{"compound": "SrYPd4In2", "space_group": "P-6m2", "method": "r²SCAN", "CIELAB lightness L*": 75, "a* value": 7, "b* coordinate in CIELAB colour space": 9, "CIE 1976 a,b chroma": 11}
{"compound": "Ba₂AgAu₃Sb₄", "space_group": "No. 115", "method": "r²SCAN+rVV10", "d_NN(Au–Sb) [Å]": 2.70, "d_NN(Ag–Sb) [Å]": 2.83, "d_NN(Ba–Ag) [Å]": 3.65}
{"compound": "Sc3CoGa3Sn2", "space_group": "P-62m", "method": "r²SCAN", "position of the reflectivity dip [nm]": 610, "reflectance at the dip [%]": 49}
{"compound": "MgTi₃S₆", "space_group": "No. 164", "method": "r²SCAN+rVV10", "net magnetic moment μ [μB/atom]": 0.2}